| compound | symmetry | theory | field gradient Vzz (Ir) [×10²¹ V/m²] | field gradient's asymmetry (Ir) |
|---|---|---|---|---|
| Ni₂IrCu | Cmmm, orthorhombic | r2SCAN | 2.42 | 0.51 |